Computed values

BN (space group F-43m), S on N's site next to a vacancy of B, charge +1, spin 1/2, about Cs symmetry, nucleus: B with 3 N at 1.53 to 1.55 Å and 1 S at 1.89 Å, 3.08 Å from the atom with the most spin / hybrid DFT (HSE06) (remark: may be spin-contaminated) / e²qQ/h for ¹¹B: 1.12 MHz / η_Q: 0.34 / atomic spin population (Voronoi partitioning): -0.056 electrons / atomic s spin population ρ_s (PAW sphere): -0.006 electrons / p-orbital spin population in the atom's PAW sphere: -0.036 electrons